* rhombohedral SnHgAs₂ [R3̄m]: r2SCAN+rVV10 volumetric mass density 8.61 g/cm3, energy relative to the most stable decomposition products 116 meV atom⁻¹, E_coh per atom 2.52 eV per atom, density of states at the Fermi level 0.49 per eV per atom
* orthorhombic RuCoY [Imma], double counting: fixed, bands: r2scan, kelvin: 600: r2SCAN+DMFT at 600 K with a fixed double counting, paramagnetic charge gap of the paramagnetic DMFT solution 0.0 eV, largest persistent on-site moment along one axis in the paramagnetic DMFT solution 0.50 μ_B, maximum DMFT instantaneous local moment √⟨m_z²⟩ 1.51 μ_B
* rhombohedral IrAlO₃ [R3c]: r²SCAN volumetric mass density 9.08 g/cm3, energy relative to the most stable decomposition products 209 meV atom⁻¹, E_coh per atom 5.72 eV per atom
* orthorhombic MoCuO₄ [Cmcm]: r2SCAN+U calculated electronic band gap 1.12 eV
* Al3BC3 [P63/mmc]: r²SCAN V/N 11.3 Å³/atom
* orthorhombic CoMn₃Sb₅ [Cmc2₁]: r2SCAN+rVV10 E_f -0.13 eV per atom
* triclinic BiOS [P1̄]: r2SCAN+rVV10 V/N 19.5 Å³/atom
* triclinic Ca₅MgFe₄C₁₄O₄₀ [P1̄]: r2SCAN+U spin-spiral energy gain over the lowest collinear state 1.2 meV per magnetic atom, spin-spiral rotation angle per unit length 240 ° per nm, pitch length of the magnetic spiral 15 Å, angular deviation δθ from collinearity for the nearest twisted spin pair in the magnetic spiral 66 °
* Sc2O2(SeO3) [P21/c]: r2SCAN+rVV10 V/N 13.3 Å³/atom
* Ru3S5F2 [P21]: r2SCAN+rVV10 largest site-resolved magnetic moment 1.02 μ_B, net magnetization 0.00 T, magnetic energy difference ΔE = E_other − E_FM (lowest-energy other order) -7 meV per magnetic atom
* trigonal InCuO [P3]: r²SCAN E_f -0.98 eV per atom
* Ge2N [P1]: r²SCAN net magnetic moment μ 0.00 μB/atom
* monoclinic ScNiCaO₄ [Pc]: r2SCAN+U net magnetic moment μ 0.14 μB/atom
* rhombohedral Co₂FeNb₂Sb₃ (0001) [R3m], another cut of the same face: r²SCAN surface formation energy 0.51 J m⁻²
* monoclinic BiSbPo₂Te [P2₁/m]: r2SCAN+rVV10 volumetric mass density 8.28 g/cm3, energy relative to the most stable decomposition products -13 meV atom⁻¹, E_coh per atom 2.68 eV per atom, density of states at the Fermi level 0.00 per eV per atom
* Y2ThFeC3 [P4/mmm], (110) surface: r²SCAN vacuum work function 3.21 eV
* hexagonal CoFe₂Sb₃ (101̄1) [P6₃/mmc]: r²SCAN vacuum work function 4.36 eV
* monoclinic Mo₂MgSe₇ [P2₁]: r2SCAN+rVV10 calculated electronic band gap 0.39 eV
* YInTe3 [Cm]: r2SCAN+rVV10 V/N 35.3 Å³/atom
* MnPdGa4 [P42/mmc]: r²SCAN V/N 16.3 Å³/atom
* monoclinic Cr₂La₂B₃ [C2/m]: r²SCAN V/N 17.7 Å³/atom
* CaFe4N4 [I4/m]: r²SCAN largest site-resolved magnetic moment 3.05 μ_B, net magnetization 0.00 T, magnetic energy difference ΔE = E_other − E_FM (lowest-energy other order) -331.1 meV per magnetic atom
* orthorhombic FeHfP [Pnma]: r²SCAN E_f -0.96 eV per atom
* triclinic ordered Sn₀.₇₅Si₀.₂₅ [P1̄]: r²SCAN V/N 31.3 Å³/atom